Calculated properties

Crystal	Space group	Functional	Result
ScNiPt4Ga2	P4/mmm	r²SCAN	volume 15 Å³ per atom
ScHfPt4In2	P-6m2, No. 187	r²SCAN	absorption of a small sphere in water (400 to 700 nm) 14 μm²/μm³; absorption of a small sphere in water (700 to 1350 nm) 7.7 μm²/μm³
TiVWMo3	P21/m	r²SCAN	colour CIELAB (L*) 81; colour CIELAB (a*) 0.00; colour CIELAB (b*) 2; colour CIELAB (C*) 2
Mg2ZrSn	P4/mmm, No. 123	r²SCAN	nearest neighbours (Mg–Mg) 3.07 Å; nearest neighbours (Zr–Sn) 3.07 Å
TiVSi2As2	P4mm	r²SCAN	colour CIELAB (L*) 78; colour CIELAB (a*) -1; colour CIELAB (b*) -1; colour CIELAB (C*) 1
BaCa2LaRh	P4/mmm, No. 123	r²SCAN	plasma frequency 2.45 eV; rms Fermi velocity 3.21 ×10⁵ m/s; resistivity times mean free path 28.1 ×10⁻¹⁶ Ω m²; lowest plasma frequency 2.35 eV; highest plasma frequency 2.66 eV; resistivity times mean free path along best axis 25.5 ×10⁻¹⁶ Ω m²
Cs4NpF10	I4/m, No. 87	r2SCAN shifted to the HSE06 gap	calculated onset above band gap 0.00 eV; onset of direct absorption at 10 per μm 1.78 eV; direct absorption at 589 nm 0.00 per μm; efficiency of an ideal solar cell 0.5 μm thick by direct absorption 16.0 %
Ca3LaAu2	Pmc2_1, No. 26	r²SCAN	electrons per atom (filled shells, La 5d) 2.5; band centre from the Fermi level (filled shells, La 5d) -1.67 eV; electrons per atom (filled shells, La 4f) 0.1; band centre from the Fermi level (filled shells, La 4f) -2.06 eV; electrons per atom (filled shells, Au 5d) 9.7; band centre from the Fermi level (filled shells, Au 5d) -4.98 eV
Na2USnCl8	P2/m	r2SCAN+U shifted to the HSE06 gap	calculated onset above band gap 0.60 eV; onset of direct absorption at 10 per μm 4.70 eV; direct absorption at 589 nm 0.00 per μm; efficiency of an ideal solar cell 0.5 μm thick by direct absorption 5.6 %
CoPd4Ag	P4/mmm, No. 123	r²SCAN	states at the Fermi level per eV per atom of its element (Co 3d) 1.77; states at the Fermi level per eV per atom of its element (Pd 4d) 0.51; states at the Fermi level per eV per atom of its element (Ag 4d) 0.068
CaFe2Al9	P6/mmm	r²SCAN	interband ε2 (0.5 eV) 18; interband ε2 (0.75 eV) 28; interband ε2 (1 eV) 29; interband ε2 (1.25 eV) 29; interband ε2 (1.5 eV) 19; interband ε2 (2 eV) 35
SrGe2O5	Cmce, No. 64	r²SCAN	field gradient Vzz (Sr) 0.88 ×10²¹ V/m²; field gradient's asymmetry (Sr) 0.18; quadrupole coupling size (Sr) 6.50 MHz; highest NQR line (Sr) 1.08 MHz